Simulation summary

bare (010) face of beta-Ga2O3, surface Ga atom (bonded to 5 O; 1.7 Å below the adsorbate-free surface's top heavy atom) beside reacted GaMe3 (split into C2H6Ga (on O) and CH3 (on Ga)), coverage 0.73 per nm² by r2SCAN on r2SCAN+rVV10 geometries (remark: the surface is metastable, as it has a lower form; other products may be lower) -> Bader charge of Ga (ground state) 1.95 e, Bader charge of Ga (with the core hole, counting its charge) 2.32 e